DFT results

The reaction O-H* + TiI4 → O-TiI3* + HI on methylated amorphous SiO₂ with 2.8 Si-CH₃/nm² and 1.4 OH/nm² (model of SiOCH) (1.45 nm² cell, gas at 10 Pa) was studied in transition-state theory on r²SCAN+rVV10 (remark: this method missed its lab check on sticking probabilities; one patch of a glass that a learned potential made; the slab may have a lower form), where its log10 of the net rate per site in s⁻¹ at 150 °C, for this reaction in the absence of competing ones equals 0.8, its log10 of the net rate per site in s⁻¹ at 250 °C, for this reaction in the absence of competing ones equals 0.4, its log10 of the net rate per site in s⁻¹ at 350 °C, for this reaction in the absence of competing ones equals 0.2 and its log10 of the net rate per site in s⁻¹ at 450 °C, for this reaction in the absence of competing ones equals 0.0.

The reaction Si-H* + HfCl4 → Si-HfCl3* + HCl on β-Si₃N₄(0001) surface terminated with 6.0 Si-H and 6.0 NH groups per nm² (1.50 nm² cell, gas at 10 Pa) was studied in transition-state theory on ωB97M-V//r²SCAN+rVV10 (remark: r2SCAN+rVV10 missed its lab check on sticking probabilities; with estimated vibrations), where its log10 of the net rate per site in s⁻¹ at 150 °C, for this reaction in the absence of competing ones equals -22.6, its log10 of the net rate per site in s⁻¹ at 250 °C, for this reaction in the absence of competing ones equals -18.5, its log10 of the net rate per site in s⁻¹ at 350 °C, for this reaction in the absence of competing ones equals -15.7 and its log10 of the net rate per site in s⁻¹ at 450 °C, for this reaction in the absence of competing ones equals -13.7.